{"compound": "LaCu", "space_group": "Cmcm, #63", "method": "r²SCAN", "magnetic moment per atom [μB/atom]": 0.08}
{"compound": "EuNiIn2", "space_group": "Cmcm, #63", "method": "r²SCAN", "magnetic moment per atom [μB/atom]": 1.78}
{"compound": "HfZrFeRu", "space_group": "F-43m", "method": "r²SCAN", "magnetic moment per atom [μB/atom]": 0.00}
{"compound": "NaMoTeO6", "space_group": "P-31c, #163", "method": "r²SCAN", "magnetic moment per atom [μB/atom]": 0.00}
{"compound": "Rb4PuF10", "space_group": "C2/m, #12", "method": "r²SCAN+U", "magnetic moment per atom [μB/atom]": 0.00}
{"compound": "YCo3", "space_group": "R-3m", "method": "r²SCAN", "magnetic moment per atom [μB/atom]": 1.01, "observed": "saturation moment per atom = 0.38 μB (crystalline, average Co moment)"}
{"compound": "Pu2Cl2F3", "space_group": "C2/m, #12", "method": "r²SCAN", "magnetic moment per atom [μB/atom]": 0.00}
{"compound": "Gd2Cu2O2SeS", "space_group": "P4mm, #99", "method": "r²SCAN", "magnetic moment per atom [μB/atom]": 0.00}
{"compound": "AgRhO3", "space_group": "Pmma, #51", "method": "r²SCAN", "magnetic moment per atom [μB/atom]": 0.00}
{"compound": "Zr2Co3", "space_group": "Fdd2", "method": "r²SCAN", "magnetic moment per atom [μB/atom]": 0.00}
{"compound": "PbPdPaSe3", "space_group": "P21/m", "method": "r²SCAN+rVV10", "magnetic moment per atom [μB/atom]": 0.00}
{"compound": "BaCoWO6", "space_group": "C2, #5", "method": "r²SCAN+U", "magnetic moment per atom [μB/atom]": 0.00}
{"compound": "CrPd6Zn", "space_group": "P4/mmm, #123", "method": "r²SCAN", "magnetic moment per atom [μB/atom]": 0.00}
{"compound": "MoFe5", "space_group": "F-43m, #216", "method": "r²SCAN", "magnetic moment per atom [μB/atom]": 1.91}
{"compound": "Eu2MgWO6", "space_group": "I4/m, #87", "method": "r²SCAN", "magnetic moment per atom [μB/atom]": 1.40}
{"compound": "Mn", "space_group": "I4/mmm", "method": "r²SCAN", "magnetic moment per atom [μB/atom]": 0.00}
{"compound": "CeInTe2", "space_group": "R-3m", "method": "r²SCAN+rVV10", "magnetic moment per atom [μB/atom]": 0.00}
{"compound": "NbRh3Al2", "space_group": "P4/mmm, #123", "method": "r²SCAN", "magnetic moment per atom [μB/atom]": 0.00}
{"compound": "UMo5O16", "space_group": "P2, #3", "method": "r²SCAN+U", "magnetic moment per atom [μB/atom]": 0.00}
{"compound": "Li3Ce2HfS6", "space_group": "C2/m, #12", "method": "r²SCAN", "magnetic moment per atom [μB/atom]": 0.00}
{"compound": "KGdP2O7", "space_group": "C2, #5", "method": "r²SCAN", "magnetic moment per atom [μB/atom]": 0.64}
{"compound": "VPd12Al3", "space_group": "P4/mmm", "method": "r²SCAN", "magnetic moment per atom [μB/atom]": 0.00}
{"compound": "La3Zn2", "space_group": "P4/mmm, #123", "method": "r²SCAN", "magnetic moment per atom [μB/atom]": 0.00}
{"compound": "Y3Fe4GaO12", "space_group": "I-42d, #122", "method": "r²SCAN+U", "magnetic moment per atom [μB/atom]": 0.00}
{"compound": "Li2Co3O6", "space_group": "Cc", "method": "r²SCAN+U", "magnetic moment per atom [μB/atom]": 0.00}
{"compound": "Mg2NiO3", "space_group": "Immm", "method": "r²SCAN+U", "magnetic moment per atom [μB/atom]": 0.00}
{"compound": "Pb2FeO2BrCl", "space_group": "Cm, #8", "method": "r²SCAN+U+rVV10", "magnetic moment per atom [μB/atom]": 0.00}
{"compound": "Rb2CoPdO4", "space_group": "Amm2, #38", "method": "r²SCAN+U", "magnetic moment per atom [μB/atom]": 0.00}
{"compound": "CaV(AsO4)2", "space_group": "C2/m, #12", "method": "r²SCAN+U", "magnetic moment per atom [μB/atom]": 0.00}
{"compound": "ordered LaGa0.5Al0.5", "space_group": "P2_1/m, #11", "method": "r²SCAN", "magnetic moment per atom [μB/atom]": 0.09}
{"compound": "Ba2MnO4", "space_group": "I4/mmm, #139", "method": "r²SCAN+U", "magnetic moment per atom [μB/atom]": 0.00}
{"compound": "ZrFeSn", "space_group": "P-62m, #189", "method": "r²SCAN", "magnetic moment per atom [μB/atom]": 0.00}